Computed values

ordered GaAs<sub>0.2</sub>Sb<sub>0.8</sub>(010) surface in Cm, #8, 8.5 Å thick
functional: LDA
calculated energy band gap: 0.64 eV
experimental value: bulk GaAs0.2Sb0.8 (alloy, F-43m): band gap 0.68 eV (polycrystal, 300 K, optical)

zinc-blende gallium monophosphide(110) surface, 3.8 Å thick
functional: LDA
E<sub>vac</sub> − E<sub>CBM</sub>: 3.98 eV
experimental value: electron affinity 3.45 eV (single crystal, (110) face, cleaved surface, approximate preliminary value, photoemission)

TiNbB<sub>2</sub> in Pmn2<sub>1</sub>, #31
functional: PET-MAD-S 1.6 (machine-learned potential)
atomic volume: 11.1 Å³ per atom

SrCa2F6, (110) film, about 10 Å thick ({111} on the underlying cubic axes)
functional: PBE
E<sub>vac</sub> − E<sub>CBM</sub>: 1.42 eV

monoclinic digallium trisulfide in Cc, #9, neutral missing S atom (site 2 of 3), periodic cell with 30 atoms
functional: PBE
mean outward displacement of first-shell atoms from the defect site: -0.038 Å
max. displacement of host atoms: 0.677 Å

MgNSe<sub>3</sub> in R-3, #148, two-dimensional structure, layer number N = 1
functional: LDA
E<sub>vac</sub> − E<sub>CBM</sub>: 5.62 eV

ordered Ta<sub>0.5</sub>Nb<sub>0.5</sub>C(110) surface in P4/mmm, #123, 8.9 Å thick
functional: LDA
average nearest-neighbor distance ⟨d<sub>NN</sub>⟩: 2.119 Å
film thickness measured between the outermost atomic centers: 6.719 Å
minimum interatomic distance: 2.034 Å

TiSnO<sub>4</sub> in Pmn2<sub>1</sub>, #31, neutral missing O atom (next to 2 Sn and 1 Ti), pure-element reservoirs, 24-atom supercell
functional: PBEsol
defect formation enthalpy ΔH<sub>f</sub>: 3.87 eV

CaCu5-type LaCu<sub>5</sub>
functional: PBEsol
D(E) averaged from about 0.4 eV below to about 0.4 eV above E<sub>F</sub>: 0.618 states/eV per atom

carborundum(11-20) surface in P6<sub>3</sub>/mmc, #194, 4.3 Å thick
functional: revPBE
remark: doubtful: it includes the strain energy of another functional's geometry
surface energy: 2.92 J m⁻²
experimental value: SiC (hexagonal, P63mc): mean surface energy 3 J/m²

B<sub>2</sub>NP(11-20) surface in R3m, #160, 5.8 Å thick
functional: PBEsol
remark: doubtful: it includes the strain energy of another functional's geometry
surface energy: 0.21 J m⁻²

Hf<sub>2</sub>ZrCN<sub>2</sub>(110) surface in I4mm, #107, 4.5 Å thick
functional: SevenNet-0 (machine-learned potential)
surface energy: 1.29 J m⁻²